compound, case, theory, remark, result
"Si0.5Ge0.5(100)-(2×1), with one H on each dimer atom", "Al atom (in C4H10Al; bonded to 2 C, and to Ge of the surface) of reacted AlEt3 (split into C4H10Al (on Ge) and C2H5 (on Si)), coverage 0.82 per nm²", HSE06 ΔSCF on r²SCAN+rVV10 geometries, not checked against measurements; one random arrangement of the alloy; other products may be lower, core-level Al 2p3/2 binding-energy shift (relative to Al bonded to 3 C in gaseous AlEt3) -0.98 eV
"bare Ge(100), with buckled dimers (p(2×2))", "Al atom (in CH3AlCl; bonded to C and Cl, and to 2 Ge of the surface) of reacted AlMe2Cl (split into CH3AlCl (on Ge) and CH3 (on Ge)), coverage 0.78 per nm²", HSE06 ΔSCF on r²SCAN+rVV10 geometries, not checked against measurements; other products may be lower, core-level Al 2p3/2 binding-energy shift (relative to Al bonded to 2 C and Cl in gaseous AlMe2Cl) -2.72 eV